compound; space group; system; theory; remark; S (900 K, doping 1e+18 cm⁻³) [μV/K]; S (900 K, doping 1e+19 cm⁻³) [μV/K]; S (900 K, doping 1e+20 cm⁻³) [μV/K]; S (900 K, doping 1e+21 cm⁻³) [μV/K]
Be2SnSiAs4; I-4, tetragonal; free carriers (electrons); r2SCAN + spin-orbit coupling; The undoped crystal's own electrons and holes change the coefficient by 10 μV/K or more up to 10¹⁸ per cm³ at 900 K, and the second set's often at heavier doping and lower temperature too. Those values hang on the gap, and on giving electrons and holes the same relaxation time. r2SCAN usually makes a gap too narrow. HSE06 gives these bands a gap of 1.20 eV; -499; -349; -189; -119